DFT results

HSEsol gives Y3Pd2In3 in P-62m, hexagonal (under biaxial strain of -1.6% in the (0001) plane) (remark: doubtful) a strain-induced change in total energy of 4.823 meV per atom.
PET-OMat-S+D3(BJ) (machine-learned potential) predicts that C6H3Cl3 in C2/c, monoclinic (under biaxial strain of -0.8% in the (001) plane) has a strain-induced change in total energy of 0.136 meV per atom and a ⟨σ_∥⟩ (tension positive) of -0.175 GPa.
r²SCAN gives CuInSi2O6 in R3, rhombohedral ((0001) biaxial strain, ε_∥ = +1%, ε_⊥ = 0) a strain-induced change in total energy of 2.992 meV per atom and a ⟨σ_∥⟩ (tension positive) of 5.349 GPa.
PET-MAD-S 1.6+D3(BJ) (machine-learned potential) gives ZnGaF5 in Immm, orthorhombic (uniaxial [100] strain of +1.5%) a strain-induced change in total energy of 1.744 meV per atom and a uniaxial stress (tension positive) of 2.980 GPa.
GGA-PBEsol predicts that MgCdZn2O4 in R3m, rhombohedral (uniaxial [0001] strain of +2%) has a strain-induced change in total energy of 2.450 meV per atom and a uniaxial stress (tension positive) of 3.473 GPa.
SevenNet-l3i5+D3(BJ) (machine-learned potential) predicts that In2SbAs in P-4m2, tetragonal (uniaxial [110] strain of -0.5%) has a strain-induced change in total energy of 0.079 meV per atom and a uniaxial stress (tension positive) of -0.158 GPa.
PET-OMAD-S (machine-learned potential) predicts that Pb2CdSn3S6 in C2/m, monoclinic (uniaxial [100] strain of -1%) has a strain-induced change in total energy of 0.563 meV per atom and a uniaxial stress (tension positive) of -0.744 GPa.
PET-OMat-S (machine-learned potential) gives Pt4CuZn3 in I4/mmm (+1.5% biaxial strain in the (110) plane) a strain-induced change in total energy of 5.445 meV per atom and a ⟨σ_∥⟩ (tension positive) of 3.958 GPa.
EAM (force field) predicts that Pt3AuPd2Cu6 in I4mm, tetragonal (under biaxial strain of +3% in the (100) plane) has a strain-induced change in total energy of 7.807 meV per atom and a ⟨σ_∥⟩ (tension positive) of 2.874 GPa.
PET-OMAD-S (machine-learned potential) predicts that rhodplumsite (Rh3Pb2S2) (under biaxial strain of +1.6% in the (0001) plane) has a strain-induced change in total energy of 5.379 meV per atom and a ⟨σ_∥⟩ (tension positive) of 2.798 GPa.
MS-B86bl gives BaOsGeO6 in P312 (+1.2% shear strain between [1-100] and [11-20]) a strain-induced change in total energy of 0.373 meV per atom and a shear component of the stress tensor of 0.638 GPa.
MACE-MPA-0+D3(BJ) (machine-learned potential) predicts that Sn4GeS4Se6 in P3m1, trigonal (uniaxial [0001] strain of +2.4%) has a strain-induced change in total energy of 1.332 meV per atom and a uniaxial stress (tension positive) of 0.743 GPa.
PET-OMat-S (machine-learned potential) predicts that HfMnAu6 in C2/m, monoclinic (uniaxial [010] strain of +3.6%) has a strain-induced change in total energy of 4.793 meV per atom and a uniaxial stress (tension positive) of 2.541 GPa.
PET-OMat-S (machine-learned potential) gives Ba2BiBr in R-3m, rhombohedral (under biaxial strain of -3% in the (0001) plane) a strain-induced change in total energy of 10.29 meV per atom and a ⟨σ_∥⟩ (tension positive) of -1.238 GPa.
DFT-LDA predicts that alpha-quartz SiO2 in P3221, trigonal ([11-20], [0001] shear strain component = +1.2%) has a strain-induced change in total energy of 0.284 meV per atom and a shear component of the stress tensor of 0.615 GPa.
PET-OMAD-S (machine-learned potential) predicts that Cu2GeS3 in Imm2, orthorhombic (under biaxial strain of +3% in the (100) plane) has a strain-induced change in total energy of 13.20 meV per atom and a ⟨σ_∥⟩ (tension positive) of 3.906 GPa.
PET-OMat-S (machine-learned potential) predicts that Cr2Mn in C2/m, monoclinic ((010) biaxial strain, ε_∥ = +3%, ε_⊥ = 0) has a strain-induced change in total energy of 22.50 meV per atom and a ⟨σ_∥⟩ (tension positive) of 10.90 GPa.
PET-OMat-S (machine-learned potential) predicts that ScNiGa in P-62m (+3% uniaxial strain along [1-100], other dimensions held) has a strain-induced change in total energy of 7.349 meV per atom and a uniaxial stress (tension positive) of 4.916 GPa.
PET-OMat-S (machine-learned potential) gives enargite-type Cu3PSe4 (under biaxial strain of -3% in the (001) plane) a strain-induced change in total energy of 15.17 meV per atom and a ⟨σ_∥⟩ (tension positive) of -3.920 GPa.
rVV10 gives Fe2CrCSn in P4/mmm, tetragonal (under biaxial strain of +2% in the (001) plane) a strain-induced change in total energy of 10.85 meV per atom and a ⟨σ_∥⟩ (tension positive) of 7.102 GPa.
PET-OMAD-S (machine-learned potential) predicts that ZnSnGePAs in P1, triclinic (under biaxial strain of +1% in the (001) plane) has a strain-induced change in total energy of 1.427 meV per atom and a ⟨σ_∥⟩ (tension positive) of 1.071 GPa.
SevenNet-0 (machine-learned potential) predicts that Y6ScInN8 in C2/m, monoclinic (under biaxial strain of -1% in the (001) plane) has a strain-induced change in total energy of 2.660 meV per atom and a ⟨σ_∥⟩ (tension positive) of -3.018 GPa.
GGA-PBEsol predicts that Ruddlesden-Popper Ca3Ti2O7 (under biaxial strain of +0.75% in the (001) plane) has a strain-induced change in total energy of 1.052 meV per atom and a ⟨σ_∥⟩ (tension positive) of 1.962 GPa.
r²SCAN gives pyrite-type PbO2 (uniaxial [111] strain of +2%) a strain-induced change in total energy of 2.858 meV per atom and a uniaxial stress (tension positive) of 3.764 GPa.